Crystal & System & Method & Remark & Bader charge of O (ground state) [e] & Bader charge of O (with the core hole, counting its charge) [e] & Adsorbate's gain of Bader electrons with the core hole (which overstates the charge transfer) \\
\hline
dried a-SiO2 with strained, exposed Si atoms and 1.4 free OH groups per nm² & O atom (in C2F3O2; bonded to C, and to Si of the surface) of reacted CF3COOH (split into C2F3O2 (on Si) and H (on O)), coverage 0.69 per nm² & r2SCAN on r2SCAN+rVV10 geometries & one small patch, and a learned potential made the glass; the surface is metastable, as it has a lower form; other products may be lower & -1.36 & -0.77 & 0.13 \\